DFT results

With r²SCAN, we obtain for TaMo3Se7Cl (Amm2) (close pair) a near-Fermi-level density of states (DOS, window half-width ≈ 0.4 eV) of 0.426 states/eV per atom. With r²SCAN, we obtain for a Pd atom occupying a Ni lattice site (Pd_Ni) in intermetallic SrNiCu2Ga4 (R-3m) (1-in-4 replacement) a near-Fermi-level density of states (DOS, window half-width ≈ 0.4 eV) of 0.332 states/eV per atom. Calculations on a neutral Al vacancy in Hf3AlC2 MAX phase (P63/mmc) (36-atom cell) with HSE06 yield a near-Fermi-level density of states (DOS, window half-width ≈ 0.4 eV) of 0.249 states/eV per atom. Calculations on a Mn atom occupying a Co lattice site (Mn_Co) in intermetallic NbIr2Co (P4/mmm) (1-in-8 replacement) with r²SCAN (remark: doubtful) yield a near-Fermi-level density of states (DOS, window half-width ≈ 0.4 eV) of 0.532 states/eV per atom, a degree of spin polarisation around EF of -3.17 %, a total spin magnetic moment of the cell of 4.25 Bohr magnetons and a maximum local spin moment of 3.459 Bohr magnetons. Calculations on the neptunium cobalt silicide NpCo2Si2 (I4/mmm) with GGA-PBEsol (remark: not the ground state) yield a near-Fermi-level density of states (DOS, window half-width ≈ 0.4 eV) of 1.671 states/eV per atom, a degree of spin polarisation around EF of 61.44 % and a maximum local spin moment of 3.140 Bohr magnetons. With SCAN+rVV10, we obtain for Y2AlCo2Ir (C2/m) a near-Fermi-level density of states (DOS, window half-width ≈ 0.4 eV) of 0.924 states/eV per atom. Calculations on the lead germanide PbGe3 (I-42d) with revTPSS yield a near-Fermi-level density of states (DOS, window half-width ≈ 0.4 eV) of 0.105 states/eV per atom. With GFN1-xTB (tight binding), we obtain for a neutral C vacancy (site 1 of 2) in Ge2Si3C3 (Amm2) (32-atom cell) a near-Fermi-level density of states (DOS, window half-width ≈ 0.4 eV) of 0.087 states/eV per atom. Calculations on neutral interstitial Mg (Mg_i) in intermetallic MgSc2In (Pmmm) (periodic cell with 32 atoms) with HSEsol yield a near-Fermi-level density of states (DOS, window half-width ≈ 0.4 eV) of 0.560 states/eV per atom. Calculations on a neutral Rh vacancy (Vac_Rh) in intermetallic Ta3V3Rh2 (R32) (periodic cell with 32 atoms) with r²SCAN yield a near-Fermi-level density of states (DOS, window half-width ≈ 0.4 eV) of 0.919 states/eV per atom. With optB88-vdW, we obtain for neutral Ir on the Rh site (Ir_Rh) in intermetallic BaRhIrSn2 (P4/nmm) (periodic cell with 30 atoms) a near-Fermi-level density of states (DOS, window half-width ≈ 0.4 eV) of 0.660 states/eV per atom. Calculations on intermetallic V5Rh4Pd (P4/mmm) with GGA-PBEsol yield a near-Fermi-level density of states (DOS, window half-width ≈ 0.4 eV) of 1.052 states/eV per atom, a VRH shear modulus G of 111.9 GPa, an aggregate Young's modulus Y (VRH) of 292.0 GPa, a C11 of 462.7 GPa, a C12 of 114.4 GPa and a C13 of 171.3 GPa.